| crystal | system | functional | remark | IP [eV] |
|---|---|---|---|---|
| Sb2SeTe2 | sheet, +4.8% biaxial strain in its plane | PBE | - | 5.3 |
| Ba2SnGeTe4 | sheet | LDA | doubtful | 3.8 |